Formula & Space group & Case & Method & 589 nm refractive index calculated with the HSE06 hybrid functional & Birefringence Δn (λ = 589 nm, HSE06 bands) \\
\hline
SrPbGeO4 & P212121 & wavelength: 589 & HSE06 & 1.96 & 0.010 \\
Ti2Si2O7 & #12 & wavelength: 589 & HSE06 & 1.82 & 0.088 \\
Ba2ZnWO6 & Fm-3m & wavelength: 589 & HSE06 & 2.15 & 0.000 \\